Computed values

[r2SCAN] cubic TmMg3 in Pm-3m: Tm-d PDOS at the Fermi energy = 1.98 per eV per Tm atom